r2SCAN meta-GGA gives ZnAl$_{2}$SeS$_{3}$ (P1, triclinic) (remark: signs depend on the cell's orientation) a piezoelectric modulus e$_{11}$ of 0.01 C/m2, a piezoelectric modulus e$_{12}$ of 0.02 C/m2, a piezoelectric modulus e$_{13}$ of 0.03 C/m2, a piezoelectric modulus e$_{14}$ of -0.13 C/m2, a piezoelectric modulus e$_{15}$ of -0.01 C/m2 and a piezoelectric modulus e$_{16}$ of 0.00 C/m2. r2SCAN meta-GGA predicts that TiSn3O8 (Immm) has a fixed-lattice dE_CBM/dT at 300 K of -0.08 meV/K, a zero-point renormalization of the conduction band minimum at fixed lattice parameters of -190 meV and a conduction band edge shift at 300 K (fixed lattice) of -195 meV.